First-principles data

| Formula | Space group | Case | Method | Seebeck coefficient S at T = 600 K and doping concentration 1e+18 cm⁻³ [uV/K] | Seebeck coefficient S at T = 600 K and doping concentration 1e+19 cm⁻³ [uV/K] | Seebeck coefficient S at T = 600 K and doping concentration 1e+20 cm⁻³ [uV/K] | Seebeck coefficient S at T = 600 K and doping concentration 1e+21 cm⁻³ [uV/K] |
|---|---|---|---|---|---|---|---|
| PtS2 | R-3m | p-type transport | HSE06 + spin-orbit coupling | 760 | 562 | 364 | 176 |